First-principles data

## In2Ga [I4/mmm], (001) surface, 12.6 Å film
GGA-PBE results
remark: doubtful: it includes the strain energy of another functional's geometry
surface energy: 0.27 J/m2

## SnTiSr2O6 (1 0 0) [No. 87], d_slab = 5.6 Å
GGA-PBE results
remark: doubtful: it includes the strain energy of another functional's geometry
surface energy: 0.82 J/m2

## SnCSi6 [R3m], (11-20) surface, 11.3 Å film
GGA-PBEsol results
remark: doubtful: it includes the strain energy of another functional's geometry
surface energy: 0.90 J/m2

## CrSi [P63/mmc], (11-20) surface, 6.2 Å film
GGA-PBE results
remark: doubtful
surface energy: 0.48 J/m2

## RuO2 [P42/mnm], (001) surface, 20.1 Å film
r²SCAN results
surface energy: 2.00 J/m2

## β-ZrSi (0 1 0), d_slab = 9.9 Å
GGA-PBEsol results
surface energy: 2.24 J/m2

## L10 CuNi (1 1 0), d_slab = 5.2 Å
GGA-PBE results
remark: doubtful: it includes the strain energy of another functional's geometry
surface energy: 1.92 J/m2

## MnFe (1 0 1) [No. 123], d_slab = 4.0 Å
GGA-PBEsol results
remark: doubtful
surface energy: 2.85 J/m2

## VTaO4 (0 1 0) [No. 65], d_slab = 6.7 Å
GGA-PBE results
surface energy: 0.39 J/m2

## Ga2SbBi [R3m], (11-20) surface, 6.7 Å film
PET-OMat-S (machine-learned potential) results
surface energy: 0.37 J/m2

## WTiN2 (11-20) [No. 187], d_slab = 5.7 Å
GGA-PBEsol results
surface energy: 3.18 J/m2

## D03 Fe3Si (1 1 0), d_slab = 4.0 Å
MACE-MPA-0 (machine-learned potential) results
surface energy: 2.17 J/m2

## Ge2Sb2Te5 [Cm], (010) surface, 6.0 Å film
GGA-PBEsol results
surface energy: 0.17 J/m2

## Ca2PbF6 (10-10) [No. 164], d_slab = 6.8 Å
GGA-PBEsol results
surface energy: 0.57 J/m2

## Al2ZnNiZr2 (0 1 0) [No. 12], d_slab = 3.8 Å
GGA-PBEsol results
surface energy: 1.83 J/m2

## RhK2F6 (10-10) [No. 164], d_slab = 4.9 Å
GGA-PBEsol results
surface energy: 0.21 J/m2

## TiGeO4 (0 1 0) [No. 65], d_slab = 9.6 Å
MACE-MPA-0+D3(BJ) (machine-learned potential) results
surface energy: 1.32 J/m2

## CaO (1 1 0), d_slab = 13.7 Å
rigid-ion Morse (force field) results
surface energy: 1.47 J/m2
lab value: CaO (Fm-3m): mean surface energy = 1.37 J/m² (powder, 296 K, surface enthalpy from heat of solution, heat of dissolution)

## RhO2 [P42/mnm], (110) surface, 6.3 Å film
GGA-PBEsol results
surface energy: 1.38 J/m2

## L12 Cu3Pd (1 1 1) [No. 221], d_slab = 6.3 Å
GGA-PBEsol results
surface energy: 1.65 J/m2

## SnCdPbTe3 (11-20) [No. 156], d_slab = 8.8 Å
GGA-PBEsol results
surface energy: 0.27 J/m2

## Cd2SeTe (11-20) [No. 160], d_slab = 4.5 Å
GGA-PBE results
surface energy: 0.17 J/m2

## Sc2InN3 [Immm], (001) surface, 14.4 Å film
MACE-MPA-0 (machine-learned potential) results
surface energy: 2.61 J/m2

## Sn6Cu2Au3Co (10-10) [No. 164], d_slab = 7.2 Å
PET-OMat-S (machine-learned potential) results
surface energy: 0.61 J/m2

## GaSb (1 1 0) [No. 123], d_slab = 11.6 Å
GGA-PBEsol results
remark: doubtful: it includes the strain energy of another functional's geometry
surface energy: 0.46 J/m2

## CuPt-ordered GaInSb2 (11-20), d_slab = 9.1 Å
r²SCAN results
surface energy: 0.45 J/m2

## Mg4ZnO5 [Immm], (010) surface, 4.2 Å film
MACE-MPA-0 (machine-learned potential) results
surface energy: 0.73 J/m2

## Zn4S3Se (0 1 0) [No. 8], d_slab = 7.7 Å
PET-OMAD-S (machine-learned potential) results
surface energy: 0.41 J/m2

## β-AlLi (1 1 0), d_slab = 11.2 Å
r2SCAN+D3(BJ) results
remark: doubtful: it includes the strain energy of another functional's geometry
surface energy: 0.98 J/m2

## TiNbC2 [P4/mmm], (110) surface, 4.4 Å film
GGA-PBE results
remark: doubtful: it includes the strain energy of another functional's geometry
surface energy: 1.64 J/m2

## HfTiCN (11-20) [No. 160], d_slab = 4.7 Å
GGA-PBEsol results
remark: doubtful: it includes the strain energy of another functional's geometry
surface energy: 3.56 J/m2

## Na2ClF (1 1 0) [No. 123], d_slab = 5.3 Å
GGA-PBEsol results
surface energy: 0.14 J/m2